DFT results

At the PBEsol ΔSCF on r²SCAN+rVV10 geometries level, an I atom (in I3Si; bonded to Si; one of 3 alike) of reacted SiI4 (split into I3Si (on Ru) and I (on Ru)) on Ru(0001) with 1 ML of H in fcc sites (surface coverage 0.99 nm⁻²) (remark: not checked against measurements; other products may be lower) shows a ΔBE(I 3d5/2) vs. I bonded to Si in SiI4(g) (adsorbate-free surface work function Φ added) of -2.23 eV.
According to r²SCAN ΔSCF on r²SCAN+rVV10 geometries, an I atom (in ISi; bonded to Si) of reacted SiI4 (split into ISi (on Ru) and 3 × I (on Ru)) on bare RuAl(110) surface (surface coverage 1.00 nm⁻²) (remark: not checked against measurements; other products may be lower; a charge-transfer final state, so the main line may lie higher) has a ΔBE(I 3d5/2) vs. I bonded to Si in SiI4(g) (adsorbate-free surface work function Φ added) of -2.15 eV and a screening term in ΔE_B(I 3d5/2) relative to Si-bound I in SiI4(g), with the adsorbate-free work function φ added to the Fermi-referenced E_B of -2.11 eV.
According to HSE06 ΔSCF on r²SCAN+rVV10 geometries, an I atom (in I3Si; bonded to Si, and to Al of the surface; one of 2 alike) of reacted SiI4 (split into I3Si (on Al and O) and I (on Al)) on pristine α-Al2O3(0001) (surface coverage 0.73 nm⁻²) (remark: not checked against measurements; other products may be lower) has an I 3d5/2 core-level shift (CLS) from the line of I bound to Si in gas-phase SiI4 of -0.52 eV.
According to r²SCAN ΔSCF on r²SCAN+rVV10 geometries, an I atom (in HHfI2O; bonded to Hf, and to Hf of the surface; accepting an H bond from O) of the adsorbed product of the step O-HfI3* + H2O → O-HfI2(OH)* + HI (earlier: HfI4 binds at O-H and loses I as HI) on hydroxylated (-111) face of monoclinic-phase HfO2 bearing 2.3 terminal and 2.3 bridging OH groups per square nanometer (surface coverage 0.76 nm⁻²) (remark: not checked against measurements; the product may have lower forms) has an I 3d5/2 core-level shift (CLS) from the line of I bound to Hf in gas-phase HfI4 of -2.04 eV, an initial-state contribution to the I 3d5/2 core-level shift relative to I bonded to Hf in gas-phase HfI4 of -1.05 eV and a screening contribution to the I 3d5/2 binding energy shift with respect to I bound to Hf in gaseous HfI4 of -0.99 eV.